Calculated properties

the gas-phase dissociation Hmmp → CH3OCH2C(CH3)2 + OH, parent molecule: 1-methoxy-2-methyl-2-propanol | r2SCAN-D4//ωB97X-D3(BJ) (remark: not checked against measurements) | energy required to break the bond at T = 0 K: 3.81 eV
wurtzite-type ZnO, uniform switching path through layered-hexagonal, (0001) film, ε_biax = 0% | r2SCAN+rVV10 | Ps = ΔP/2 along the c axis: 85.5 μC/cm² | average relative displacement of anions and cations on polarization reversal: 1.252 Å | anion effective charge Z_eff averaged over its displacement: -1.99 e
low quartz (SiO₂), O-site vacancy neighboring an O-site vacancy (VO–VO), charge +1, spin 1/2, about C1 symmetry, nucleus: Si with 2 O at 1.64 Å and 1 Si at 2.41 Å, with the most spin | r2SCAN on HSE06 geometries (remark: this charge is never the stable one) | net spin within the atom's Voronoi cell: 0.648 electrons
amorphous In-Ga-Zn-O (In:Ga:Zn = 5:1:6), O atom (bonded to 1 In, 1 Ga and 1 Zn; 3.85 Å from the defect) at an O vacancy holding two H (charge 0; as two H on metals; the missing O was bonded to 2 In and 1 Ga; nearest metals Ga at 1.8 Å, In at 2.1 Å, Zn at 3.0 Å, In at 3.2 Å and Zn at 3.4 Å) | HSE06 on r2SCAN geometries (remark: such values missed their lab check; a learned potential made the glass; includes a lasting rearrangement of the glass) | ¹⁷O quadrupolar coupling constant C_Q: -4.89 MHz